Calculated properties

compound  system  method  remark  excess energy of Ca on a substitutional site over the most favorable Ca configuration there [eV]  excess energy of the Ca_Rh–V_Rh defect complex over the most favorable Ca state there [eV]
Ca diffusion along the coincidence interface of Rh(111) with Al-terminated α-Al2O3(0001)  matched at 3:1 surface cells, rotated by 30°, Al2O3 strained by -2.2% and -2.2%  PBEsol  the same calculation in r2SCAN missed its lab check; an idealized interface; the cell's two interfaces act on each other across the thin layer  0.05  0.00